Task: estimate the r2SCAN molecular dynamics result for the recoil ejection of S from the surface of single-layer WS2 nanosheet (kick along the outward normal to the S atom, which has 3 S-W bonds to the surface and is outermost, 1.39 nm² cell at 0 K) (remark: not checked against measurements).
Answer: outward kinetic energy left to the S once it has escaped (estimated after a recoil of 6.618 eV) 0.16 eV and outward kinetic energy left to the S once it has escaped (estimated after a recoil of 9.082 eV) 2.71 eV